Calculated properties

* ordered Ba0.5Sr0.5O in R-3m: DFT (r2SCAN) calculated min. direct gap 3.03 eV
* As2Co3Sb in Pnma: r2SCAN+rVV10 calculated band-gap energy 0.00 eV
* SbTa2W in P4/nmm: DFT (r2SCAN) compression modulus 82 GPa
* YAgTh2Te6 in C2/m: r2SCAN+D4 mass density 6.45 g/cc
* Zr3Ru2Ag2 in I4/mmm: DFT (r2SCAN) net magnetic moment μ 0.00 μ_B/atom
* CsNi25Sn5Te10 in P4/m: r2SCAN+rVV10 V/N 20.8 Å³ per atom
* Cd3O2S in Cc, treated as non-magnetic: DFT (r2SCAN) ΔEf -1.02 eV/atom
* As2MgSi in Pmc2_1: DFT (r2SCAN) V/N 23.4 Å³ per atom
* C3GaNSi3 in Amm2: DFT (r2SCAN) V/N 10.5 Å³ per atom
* Pt5Al3 in Cmmm: DFT (r2SCAN) net magnetic moment μ 0.00 μ_B/atom
* Sc2Nb2F13 in P1: DFT (r2SCAN) mass density 3.50 g/cc, cohesive energy 5.53 eV/atom
* O7Si2Y2 in Fd-3m: DFT (r2SCAN) mass density 5.17 g/cc, energy above the convex hull of competing phases 152 meV/atom, cohesive energy 6.76 eV/atom; vs lab value: O7Si2Y2 (β, C2/m): density 4.02 g/cm³ (theoretical (X-ray) density)
* Ag16Cd8Ge7PbS32 in P1: r2SCANh calculated band-gap energy 1.59 eV
* F2O3Sr4 in R-3m: DFT (r2SCAN) net magnetic moment μ 0.00 μ_B/atom
* As2BaCo8Ge3Mn3 in P4/mmm: DFT (r2SCAN) ΔEf -0.36 eV/atom
* Sn3GeO8 in C2/c, (110) surface: DFT (r2SCAN) ionization potential 7.64 eV
* Cu3Ga(112) surface in I4/mmm, slab: large: DFT (r2SCAN) adsorption energy E_ads of H at the r2SCAN level -0.43 eV, adsorption energy E_ads of S at the r2SCAN level -1.19 eV, r2SCAN-calculated ΔΔE_ads(H − S) 0.76 eV
* RbNb3O7(O2) in C2/m, (100) surface: HSE06, as a correction to r2SCAN HSE06 E_vac − E_VBM at the most stable surface 5.61 eV, EA (HSE06) 1.99 eV
* Ir4NaO18Sr5 in P1: DFT (r2SCAN) V/N 14.4 Å³ per atom
* Ca2O6PbZr(010) surface in P2_1/c: DFT (r2SCAN) surface energy per unit area 1.19 J/m²
* BaSrMgP2 in Cmc21: LAK net magnetic moment μ 0.00 μ_B/atom
* Cu2O4Y(001) surface in C2/c: r2SCAN+U+rVV10 surface energy per unit area 1.88 J/m²
* B2 NiSi in Pm-3m: DFT (r2SCAN) ΔEf -0.23 eV/atom; vs lab value: NiSi (Pnma): formation enthalpy -20.6 kcal/mol (298 K)
* Co2TaTe2 in P2_1/m: DFT (r2SCAN) (remark: the magnetic order is undecided) net magnetic moment μ 0.09 μ_B/atom